Q: What does r2SCAN+rVV10 give for Fe2Ga2S5 [P-3m1]?
A: The density-of-states mass of the electrons is 2.55 mₑ, the electron mass in the lightest direction is 1.47 mₑ, the electron mass in the heaviest direction is 6.79 mₑ, the electrons' distance to the next band at their edge is 0.10 eV, the density-of-states mass of the holes is 5.57 mₑ and the hole mass in the lightest direction is 2.28 mₑ.

Task: estimate the r2SCAN+rVV10 result for K2PtBr4 [P4/mmm].
Answer: density-of-states mass of the electrons 1.00 mₑ, electron mass in the lightest direction 0.49 mₑ, electron mass in the heaviest direction 4.71 mₑ, electrons' distance to the next band at their edge 4.09 eV, density-of-states mass of the holes 6.84 mₑ and hole mass in the lightest direction 1.98 mₑ

Q: What does r2SCAN meta-GGA give for PbHfO3 [Ima2]?
A: The density-of-states mass of the electrons is 0.40 mₑ, the electron mass in the lightest direction is 0.26 mₑ, the electron mass in the heaviest direction is 0.51 mₑ, the electrons' distance to the next band at their edge is 1.52 eV, the density-of-states mass of the holes is 0.89 mₑ and the hole mass in the lightest direction is 0.48 mₑ.

Task: estimate the r2SCAN meta-GGA result for SrCdGe2O6 [R3].
Answer: density-of-states mass of the electrons 0.28 mₑ, electron mass in the lightest direction 0.28 mₑ, electron mass in the heaviest direction 0.29 mₑ, electrons' distance to the next band at their edge 4.04 eV, density-of-states mass of the holes 10.32 mₑ and hole mass in the lightest direction 1.73 mₑ

Q: What does r2SCAN+rVV10 give for CaHgO2 [R-3m]?
A: The density-of-states mass of the electrons is 0.92 mₑ, the electron mass in the lightest direction is 0.42 mₑ, the electron mass in the heaviest direction is 0.90 mₑ, the electrons' distance to the next band at their edge is 3.85 eV, the density-of-states mass of the holes is 2.76 mₑ and the hole mass in the lightest direction is 0.91 mₑ.

Q: What does r2SCAN+rVV10 give for Bi2OS2 [P4/nmm]?
A: The density-of-states mass of the electrons is 1.47 mₑ, the electron mass in the lightest direction is 0.17 mₑ, the electron mass in the heaviest direction is 22.96 mₑ, the electrons' distance to the next band at their edge is 0.12 eV, the density-of-states mass of the holes is 1.18 mₑ and the hole mass in the lightest direction is 0.14 mₑ.

Q: What does r2SCAN meta-GGA give for Ba2MnZnSb2F2 [P-4m2]?
A: The density-of-states mass of the electrons is 0.48 mₑ, the electron mass in the lightest direction is 0.23 mₑ, the electron mass in the heaviest direction is 2.86 mₑ, the electrons' distance to the next band at their edge is 0.24 eV, the density-of-states mass of the holes is 8.14 mₑ and the hole mass in the lightest direction is 0.63 mₑ.

Q: What does r2SCAN meta-GGA give for beta-TeO3?
A: The density-of-states mass of the electrons is 0.54 mₑ, the electron mass in the lightest direction is 0.45 mₑ, the electron mass in the heaviest direction is 0.63 mₑ, the density-of-states mass of the holes is 9.90 mₑ, the hole mass in the lightest direction is 2.71 mₑ and the hole mass in the heaviest direction is 4.04 mₑ.

Task: estimate the r2SCAN+rVV10 result for β-MnS.
Answer: density-of-states mass of the electrons 1.09 mₑ, electron mass in the lightest direction 1.12 mₑ, electron mass in the heaviest direction 1.12 mₑ, electrons' distance to the next band at their edge 0.81 eV, density-of-states mass of the holes 8.86 mₑ and hole mass in the lightest direction 3.77 mₑ

Q: What does r2SCAN+rVV10 give for TiSn2O4 [P4_2/mbc]?
A: The density-of-states mass of the electrons is 1.93 mₑ, the electron mass in the lightest direction is 1.06 mₑ, the electron mass in the heaviest direction is 3.73 mₑ, the electrons' distance to the next band at their edge is 0.15 eV, the density-of-states mass of the holes is 2.77 mₑ and the hole mass in the lightest direction is 1.00 mₑ.

Task: estimate the r2SCAN+rVV10 result for GaAlSe3 [Cc].
Answer: density-of-states mass of the electrons 0.59 mₑ, electron mass in the lightest direction 0.20 mₑ, electron mass in the heaviest direction 0.53 mₑ, electrons' distance to the next band at their edge 0.68 eV, density-of-states mass of the holes 3.02 mₑ and hole mass in the lightest direction 0.46 mₑ

Task: estimate the r2SCAN meta-GGA result for TiOI2 [Imm2].
Answer: density-of-states mass of the electrons 2.26 mₑ, electron mass in the lightest direction 0.44 mₑ, electron mass in the heaviest direction 11.18 mₑ, electrons' distance to the next band at their edge 1.09 eV, density-of-states mass of the holes 1.96 mₑ and hole mass in the lightest direction 0.32 mₑ

Q: What does r2SCAN meta-GGA give for LiBiO2 [P2/c]?
A: The density-of-states mass of the electrons is 0.95 mₑ, the electron mass in the lightest direction is 0.28 mₑ, the electron mass in the heaviest direction is 2.84 mₑ, the electrons' distance to the next band at their edge is 0.17 eV, the density-of-states mass of the holes is 2.73 mₑ and the hole mass in the lightest direction is 1.09 mₑ.

Q: What does r2SCAN+rVV10 give for YCr2Ga [Fm-3m]?
A: The density-of-states mass of the electrons is 1.89 mₑ, the electron mass in the lightest direction is 0.45 mₑ, the electron mass in the heaviest direction is 0.45 mₑ, the electrons' distance to the next band at their edge is 1.12 eV, the density-of-states mass of the holes is 1.51 mₑ and the hole mass in the lightest direction is 0.78 mₑ.

Q: What does r2SCAN+rVV10 give for Cs2GeSe4 [C2/m]?
A: The density-of-states mass of the electrons is 2.34 mₑ, the electron mass in the lightest direction is 0.46 mₑ, the electron mass in the heaviest direction is 4.02 mₑ, the electrons' distance to the next band at their edge is 0.29 eV, the density-of-states mass of the holes is 1.79 mₑ and the hole mass in the lightest direction is 0.35 mₑ.

Task: estimate the r2SCAN+rVV10 result for SrSc2Te4 [P2/m].
Answer: density-of-states mass of the electrons 0.75 mₑ, electron mass in the lightest direction 0.30 mₑ, electron mass in the heaviest direction 4.14 mₑ, electrons' distance to the next band at their edge 0.83 eV, density-of-states mass of the holes 0.43 mₑ and hole mass in the lightest direction 0.17 mₑ